## monoclinic C<sub>22</sub>F<sub>14</sub> (C2/m)
rVV10 results
remark: doubtful
effective mass of electrons: 1.42 m₀

## hafnon (HfSiO<sub>4</sub>), uniaxial [001] strain of -1%
GLLB-SC results
remark: doubtful: the result may have an error that comes from the set-up or the analysis
effective mass of electrons: 3.76 m₀